Simulation summary

## Si(100)-(2×1) with one Si–OH and one Si–H on every dimer (same-side OH ordering along the row), reaction O-H* + O-Sn(NMe2)3* → (O)2Sn(NMe2)2* + HNMe2 (later ligand exchange; following O-H* + Sn(NMe2)4 → O-Sn(NMe2)3* + HNMe2; the grafted Sn is bonded to one O of the surface), lateral cell size 1.18 nm²
r2SCAN+rVV10 results
surface-normal dipole of the simulation cell at the TS minus that of the surface before reaction (positive outwards): 0.28 e Å
TS partial charge on the reacting O atom (Hirshfeld partitioning): -0.39 e
TS partial charge on the reacting H atom (Hirshfeld partitioning): 0.07 e
TS partial charge on the reacting Sn atom (Hirshfeld partitioning): 0.73 e
TS partial charge on the reacting N atom (Hirshfeld partitioning): -0.08 e